DFT results

SCAN gives Sc6Ga2N (Fm-3m) (-0.5% biaxial strain in the (001) plane) a density of states within about 0.2 eV of the Fermi level of 0.893 states/eV per atom.
DFT-PBEsol predicts that tetragonal P3Sc4Se (I4/mmm) has a density of states within about 0.2 eV of the Fermi level of 0.229 states/eV per atom, a shear modulus (Hill average) of 69.91 GPa, a Young's modulus (Hill average) of 170.8 GPa, an elastic constant C11 of 245.2 GPa, an elastic constant C12 of 31.18 GPa and an elastic constant C13 of 32.06 GPa.
PBEsol+SOC gives orthorhombic Ta-Pd compound TaPd3 (Pmmn) a density of states within about 0.2 eV of the Fermi level of 0.536 states/eV per atom.
DFT-HSE06 predicts that orthorhombic barium copper arsenide BaCuAs2 (Cmcm) (biaxial ε_∥ = -0.5%, (001) plane) has a density of states within about 0.2 eV of the Fermi level of 0.225 states/eV per atom.
DFT-r2SCAN gives tetragonal cadmium zinc tungsten arsenide CdZn2WAs4 (I-42m) a density of states within about 0.2 eV of the Fermi level of 0.140 states/eV per atom.
DFT-HSE06 gives tetragonal niobium cobalt boride NbCo2B2 (I4/mmm) a density of states within about 0.2 eV of the Fermi level of 0.371 states/eV per atom.
DFT-PBEsol predicts that ZrTaSi (I4/mmm) (+4.5% shear strain between [001] and [100]) has a density of states within about 0.2 eV of the Fermi level of 0.503 states/eV per atom, an energy relative to the unstrained cell of 9.737 meV/atom and a shear stress of 3.902 GPa.
rev-vdW-DF2 predicts that orthorhombic cobalt zirconium tantalum silicide Co4ZrTaSi4 (Cmmm) (biaxial ε_∥ = +1.6%, (001) plane) has a density of states within about 0.2 eV of the Fermi level of 0.494 states/eV per atom, an energy relative to the unstrained cell of 8.681 meV/atom and a mean in-plane stress, positive in tension of 6.579 GPa.
DFT-HSE06 gives Ti2Pd3 (C2/m) (remark: doubtful: it relaxed to a cell whose proportions differ from the given one's by over 8%) a density of states within about 0.2 eV of the Fermi level of 0.464 states/eV per atom.
DFT-HSE06 gives tetragonal Co2SbSiY (I4mm) a density of states within about 0.2 eV of the Fermi level of 0.352 states/eV per atom, a spin polarisation near the Fermi level of -42.32 % and a largest spin moment on one atom of 1.646 μB.
r²SCAN+D3(BJ) gives ZrSnPtTe6 (Cm) a density of states within about 0.2 eV of the Fermi level of 0.127 states/eV per atom.
DFT-PBEsol predicts that tetragonal tantalum gallium silicide Ta4GaSi (I422) has a density of states within about 0.2 eV of the Fermi level of 0.551 states/eV per atom, a shear modulus (Hill average) of 125.3 GPa, a Young's modulus (Hill average) of 315.1 GPa, an elastic constant C11 of 344.2 GPa, an elastic constant C12 of 167.2 GPa and an elastic constant C13 of 143.6 GPa.
MGGAC gives orthorhombic ordered Ga1.5Al0.5NSb (Cmm2) (fixed Ga3AlN2As2 cell) a density of states within about 0.2 eV of the Fermi level of 0.266 states/eV per atom.
DFT-PBEsol gives trigonal Cu-Au-Ni-In compound CuAu2NiIn (P3m1) a density of states within about 0.2 eV of the Fermi level of 0.563 states/eV per atom, an elastic constant C11 of 146.9 GPa, an elastic constant C12 of 140.2 GPa, an elastic constant C13 of 100.8 GPa, an elastic constant C33 of 186.9 GPa and an elastic constant C44 of 0.01 GPa.
optPBE-vdW predicts that SrMgAu2Sn2 (P-3m1) (on the lattice of SrMgAu2Ga2) has a density of states within about 0.2 eV of the Fermi level of 0.381 states/eV per atom.
DFT-r2SCAN gives tetragonal Zr-Rh-Li compound ZrRh2Li (P4/mmm) (under +3.6% shear between [110] and [001]) a density of states within about 0.2 eV of the Fermi level of 0.431 states/eV per atom, a mean Fermi velocity of 5.353 10⁵ m/s, an energy relative to the unstrained cell of 3.986 meV/atom and a shear stress of 2.385 GPa.
GAM predicts that GeRu2O6 (P-31m) has a density of states within about 0.2 eV of the Fermi level of 0.494 states/eV per atom, a spin polarisation near the Fermi level of 59.69 % and a largest spin moment on one atom of 0.914 μB.
HSE12s gives tetragonal ordered CuIn0.5Ga0.5 (P4/mmm) (fixed Ir2InGa cell) a density of states within about 0.2 eV of the Fermi level of 0.248 states/eV per atom and a mean Fermi velocity of 11.91 10⁵ m/s.
WC predicts that tetragonal lanthanum nickel phosphide LaNi2P2 (I4/mmm) has a density of states within about 0.2 eV of the Fermi level of 0.376 states/eV per atom.
DFT-HSE06 predicts that monoclinic ordered In0.25Ga0.75P0.5Sb0.5 (Pm) has a density of states within about 0.2 eV of the Fermi level of 0.009 states/eV per atom.
AM05 predicts that tetragonal Y-Pt-In-Al compound YPtInAl4 (P4/mmm) has a density of states within about 0.2 eV of the Fermi level of 0.387 states/eV per atom.
r²SCAN+SOC gives YCu2Sn (I4/mmm) (on the lattice of YRh2Sn) a density of states within about 0.2 eV of the Fermi level of 0.320 states/eV per atom and a mean Fermi velocity of 7.553 10⁵ m/s.
DFT-HSE06 gives Mg4AuAl (I422) a density of states within about 0.2 eV of the Fermi level of 0.366 states/eV per atom.
r²SCAN+SOC predicts that MoIrAl (Imma) has a density of states within about 0.2 eV of the Fermi level of 0.680 states/eV per atom.